Simulation summary

WFeGe in F-43m by r2SCAN → cell volume per atom 14.6 Å³ per atom
K<sub>2</sub>LuScS<sub>4</sub> (potassium lutetium scandium sulfide) in #164 by HSE06 → calculated band gap 3.04 eV
Na<sub>2</sub>InPb intermetallic in #47 by r2SCAN+rVV10 → smallest principal value of ħω_p 5.62 eV, solar absorptivity of a planar surface 18 %, −ε<sub>1</sub>/ε<sub>2</sub> at 633 nm 6.04, reflectance R at λ = 633 nm 65 %, light transmittance τ<sub>v</sub> of a layer of thickness 10 nm under daylight illumination 62 %, reflectance difference between polarizations at 633 nm 89 points
Sr2SnGeO6 in I4/m by r2SCAN → average electron effective mass 0.30 mₑ